First-principles data

compound, symmetry, functional, elastic constant (C44) [GPa], elastic constant (C55) [GPa], elastic constant (C66) [GPa], elastic constant (C14) [GPa], elastic constant (C15) [GPa], elastic constant (C16) [GPa]
Ga29Mn6, "P-1, triclinic", r²SCAN, 54.4, 51.7, 53.7, 2.3, 0.0, -0.2